Mg2Ni4AsP3 [Amm2], +1.8% shear strain between [100] and [001] | DFT (r2SCAN) | average nearest-neighbour interatomic distance: 2.357 Å | min. As–1NN distance: 2.317 Å | maximum first-shell bond length around arsenic: 2.362 Å
InTaO₄ [Cmmm, no. 65], +4.5% biaxial strain in the (001) plane, other dimensions held | hybrid DFT (HSE06) | average nearest-neighbour interatomic distance: 2.048 Å | min. In–1NN distance: 2.171 Å | maximum first-shell bond length around indium: 2.382 Å
HfTiN₂ [I4₁/amd, no. 141], on the lattice of HfZrN2 | DFT (r2SCAN) | average nearest-neighbour interatomic distance: 2.270 Å | mean distance d_avg of the 6 nearest atoms from the Ti site: 2.283 Å
NaLuO2 [P63/mmc], +2% uniaxial strain along [1-100], other dimensions held | DFT (r2SCAN) | average nearest-neighbour interatomic distance: 2.309 Å | min. O–1NN distance: 2.240 Å | maximum first-shell bond length around oxygen: 2.568 Å
YAlO3 [Pnma], +2.4% uniaxial strain along [100], other dimensions held | DFT (r2SCAN) | average nearest-neighbour interatomic distance: 1.983 Å | min. Y–1NN distance: 2.265 Å | maximum first-shell bond length around yttrium: 2.574 Å
Na₃AsS₄ [Pmn2₁, no. 31], on the lattice of Ag3AsS4 | DFT (r2SCAN) | average nearest-neighbour interatomic distance: 2.389 Å | mean distance d_avg of the 4 nearest atoms from the Na site: 2.804 Å
HfO₂ [Pca2₁, no. 29], +2.4% shear strain between [100] and [010] | DFT (r2SCAN) | average nearest-neighbour interatomic distance: 2.059 Å | min. Hf–1NN distance: 2.024 Å | maximum first-shell bond length around hafnium: 2.258 Å
HgZnSe₂ [P3m1, no. 156], on the lattice of HgZnS2 | hybrid DFT (HSE06) | average nearest-neighbour interatomic distance: 2.426 Å | mean distance d_avg of the 4 nearest atoms from the Se site: 2.464 Å
SrTiF₆ [Fm3̄m, no. 225], on the lattice of SrSnF6 | hybrid DFT (HSE06) | average nearest-neighbour interatomic distance: 1.962 Å | mean distance d_avg of the 6 nearest atoms from the Ti site: 1.884 Å
GaNbO₄ [I4̄m2, no. 119], on the lattice of AlNbO4 | hybrid DFT (HSE06) | average nearest-neighbour interatomic distance: 1.934 Å | mean distance d_avg of the 6 nearest atoms from the Ga site: 1.959 Å
Pd₂CuSn [I4/mmm, no. 139], -4.5% biaxial strain in the (010) plane, other dimensions held | DFT (r2SCAN) | average nearest-neighbour interatomic distance: 2.661 Å | min. Pd–1NN distance: 2.661 Å | maximum first-shell bond length around palladium: 2.877 Å
Nb2V3Fe [R-3m], +3% biaxial strain in the (0001) plane, other dimensions held | DFT (r2SCAN) | average nearest-neighbour interatomic distance: 2.620 Å | min. Fe–1NN distance: 2.485 Å | maximum first-shell bond length around iron: 2.485 Å
NbBSe [R3̄m, no. 166], +1.5% uniaxial strain along [1-100], other dimensions held | r2SCAN+D3(BJ) | average nearest-neighbour interatomic distance: 2.298 Å | min. Nb–1NN distance: 2.432 Å | maximum first-shell bond length around niobium: 2.593 Å
RbCd₂BO₃Br₂ [R32, no. 155], on the lattice of RbZn2BO3Br2 | DFT (r2SCAN) | average nearest-neighbour interatomic distance: 1.982 Å | mean distance d_avg of the 3 nearest atoms from the Cd site: 2.118 Å
spinel ZnGa₂O₄ [Fd3̄m, no. 227], +3% uniaxial strain along [110], other dimensions held | hybrid DFT (HSE06) | average nearest-neighbour interatomic distance: 1.992 Å | min. Ga–1NN distance: 1.991 Å | maximum first-shell bond length around gallium: 2.018 Å
Ga₃AsSb₂ [P3̄m1, no. 164], on the lattice of In3AsSb2 | DFT (r2SCAN) | average nearest-neighbour interatomic distance: 2.860 Å | mean distance d_avg of the 6 nearest atoms from the Ga site: 2.993 Å
Co₂SnGe₂ [P3̄m1, no. 164], on the lattice of Co2GaGe2 | DFT (r2SCAN) | average nearest-neighbour interatomic distance: 2.316 Å | mean distance d_avg of the 6 nearest atoms from the Sn site: 2.465 Å
Si₂Br [R3̄m, no. 166], on the lattice of Si2Cl | r2SCAN+rVV10 | average nearest-neighbour interatomic distance: 2.250 Å | average Br-site bond length (first coordination sphere): 2.213 Å
HgS [Pmmn], on the lattice of HgSe | DFT (PBEsol) | average nearest-neighbour interatomic distance: 2.567 Å | mean distance d_avg of the 4 nearest atoms from the S site: 2.663 Å
SrNi₂Si₂N [I4/mmm, no. 139], +3% uniaxial strain along [100], other dimensions held | DFT (r2SCAN) | average nearest-neighbour interatomic distance: 2.086 Å | min. N–1NN distance: 1.734 Å | maximum first-shell bond length around nitrogen: 1.734 Å
Cs₃LaY₂S₆ [Cm, no. 8], on the lattice of Cs3LaSc2S6 | DFT (r2SCAN) | average nearest-neighbour interatomic distance: 2.900 Å | mean distance d_avg of the 6 nearest atoms from the Y site: 2.739 Å
BaCuPF [P4/nmm], on the lattice of BaMnPF | DFT (r2SCAN) | average nearest-neighbour interatomic distance: 2.552 Å | mean distance d_avg of the 4 nearest atoms from the Cu site: 2.410 Å
SrGaPO [P3m1, no. 156], on the lattice of BaGaPO | DFT (r2SCAN) | average nearest-neighbour interatomic distance: 2.192 Å
MgRuPdIn [F4̄3m, no. 216], -2.4% biaxial strain in the (111) plane, other dimensions held | DFT (r2SCAN) | average nearest-neighbour interatomic distance: 2.688 Å | min. In–1NN distance: 2.692 Å | maximum first-shell bond length around indium: 2.740 Å
BaAs₂ [P2₁/m, no. 11], on the lattice of CaAs2 | DFT (r2SCAN) | average nearest-neighbour interatomic distance: 2.659 Å | mean distance d_avg of the 10 nearest atoms from the Ba site: 3.175 Å
OsP₂ [Pnnm, no. 58], on the lattice of OsAs2 | DFT (r2SCAN) | average nearest-neighbour interatomic distance: 2.440 Å | mean distance d_avg of the 4 nearest atoms from the P site: 2.468 Å
Ti₃InSi₂ [P4/mmm, no. 123], on the lattice of Ti3InAl2 | DFT (r2SCAN) | average nearest-neighbour interatomic distance: 2.777 Å | mean distance d_avg of the 12 nearest atoms from the Si site: 2.809 Å
MgPb₂SSe₂ [Cmc2₁, no. 36], on the lattice of MgHg2SSe2 | DFT (r2SCAN) | average nearest-neighbour interatomic distance: 2.548 Å | mean distance d_avg of the 4 nearest atoms from the Pb site: 2.891 Å
Er₂SbO₂ [I4/mmm, no. 139], on the lattice of La2SbO2 | DFT (PBEsol) | average nearest-neighbour interatomic distance: 2.545 Å | mean distance d_avg of the 4 nearest atoms from the Er site: 2.245 Å
La₂Si₂O₇ [C2/m, no. 12], on the lattice of La2Ti2O7 | DFT (r2SCAN) | average nearest-neighbour interatomic distance: 1.809 Å | mean distance d_avg of the 4 nearest atoms from the Si site: 1.666 Å
AuNCO [Cmcm, no. 63], on the lattice of AgNCO | r2SCAN+D3(BJ) | average nearest-neighbour interatomic distance: 1.403 Å | mean distance d_avg of the 2 nearest atoms from the Au site: 2.042 Å
Cs₂KAt₃ [P3̄m1, no. 164], on the lattice of Rb2KAt3 | DFT (r2SCAN) | average nearest-neighbour interatomic distance: 3.699 Å | mean distance d_avg of the 6 nearest atoms from the Cs site: 3.829 Å